Simulation summary

Pb2MnV2O8(OH) in P21/m | r2SCAN+U | nearest neighbours (O–H): 1.00 Å | nearest neighbours (V–O): 1.66 Å | nearest neighbours (Mn–O): 1.91 Å | nearest neighbours (Pb–O): 2.47 Å
CoPr6Br10 in P-1, no. 2 | r2SCAN+rVV10 | nearest neighbours (Pr–Co): 2.65 Å | nearest neighbours (Pr–Br): 2.90 Å
Pu2LiNaSe4 in Cmcm, no. 63 | r2SCAN+rVV10 | nearest neighbours (Li–Se): 2.49 Å | nearest neighbours (Pu–Se): 2.90 Å | nearest neighbours (Na–Se): 3.07 Å
CsTlN2O6 in C2/c, no. 15 | DFT (r2SCAN) | nearest neighbours (N–O): 1.25 Å | nearest neighbours (Tl–O): 2.84 Å | nearest neighbours (Cs–O): 3.18 Å
HoNa3Br6 in R3, no. 146 | r2SCAN+rVV10 | nearest neighbours (Ho–Br): 2.77 Å | nearest neighbours (Na–Br): 2.88 Å
Zn4AgNi3 in R-3m, no. 166 | DFT (r2SCAN) | nearest neighbours (Ni–Zn): 2.42 Å | nearest neighbours (Ag–Zn): 2.58 Å
C30H38N4O6S2 in P-1, no. 2 | r2SCAN+rVV10 | nearest neighbours (H–N): 1.01 Å | nearest neighbours (C–H): 1.08 Å | nearest neighbours (C–N): 1.38 Å | nearest neighbours (C–C): 1.39 Å | nearest neighbours (O–S): 1.46 Å
Yb2Pd3Ga9 in C2/c | DFT (r2SCAN) | nearest neighbours (Pd–Ga): 2.56 Å | nearest neighbours (Yb–Ga): 2.98 Å
C17H11Cl6NO4 in P-1, no. 2 | r2SCAN+rVV10 | nearest neighbours (C–H): 1.08 Å | nearest neighbours (C–O): 1.20 Å | nearest neighbours (C–C): 1.34 Å | nearest neighbours (C–N): 1.40 Å | nearest neighbours (C–Cl): 1.69 Å
UY3Na3S8 in R-3m, no. 166 | DFT (r2SCAN) | nearest neighbours (U–S): 2.72 Å | nearest neighbours (Y–S): 2.75 Å | nearest neighbours (Na–S): 2.93 Å
Al2Pt2Ba in I4/mmm, no. 139 | DFT (r2SCAN) | nearest neighbours (Pt–Al): 2.51 Å | nearest neighbours (Ba–Pt): 3.43 Å
YPtAuGa2 in P4/nmm | DFT (r2SCAN) | nearest neighbours (Pt–Ga): 2.41 Å | nearest neighbours (Au–Ga): 2.59 Å | nearest neighbours (Y–Pt): 3.22 Å